Computed values

compound; space group; functional; avg. Im ε_inter for λ from 800 to 2500 nm
tetragonal Ru2NaP2; I4/mmm; r2SCAN; 15
tetragonal Pt5SiSb; P4/mmm; r2SCAN; 32
ScNi2Cu3; P6/mmm; r2SCAN; 41
orthorhombic SnGa2Nb5; Fmmm; r2SCAN; 38
monoclinic GaSc4AsSe2; P2/m; r2SCAN; 22
monoclinic AuPd4Sb; C2/m; r2SCAN; 45
tetragonal CuNbZr; P4/nmm; r2SCAN; 34
orthorhombic GaY4CTe; Cmcm; r2SCAN; 23
tetragonal Sn2MgScLa; I-4m2; r2SCAN; 27
orthorhombic CuNbGe; Pnma; r2SCAN; 39
Sc3Sb2O2; C2/m; r2SCAN; 4.9
orthorhombic InAu5Cu6; Cmmm; r2SCAN; 18
orthorhombic NiTaAs2; Pnma; r2SCAN; 37
tetragonal InLaAs; P4/nmm; r2SCAN+rVV10; 12
MgNbRu2; P4/mmm; r2SCAN; 20
monoclinic Zn3Pt2MgLa2; Cm; r2SCAN; 32
monoclinic IrMg2Si2; C2/m; r2SCAN; 25
tetragonal GaRh4Ni4; I4/mmm; r2SCAN; 76
monoclinic Sn4As3Se; C2/m; r2SCAN+rVV10; 18
orthorhombic RuLaGe2; Pnma; r2SCAN; 36
rhombohedral Al7Au3Tb; R-3c; r2SCAN; 25
tetragonal Ag3Br4; I41/amd; r2SCAN+rVV10; 3.5
tetragonal Sn4La10N3; I4/mmm; r2SCAN; 19
tetragonal Ga16Ir3Y4; P4/mmm; r2SCAN; 27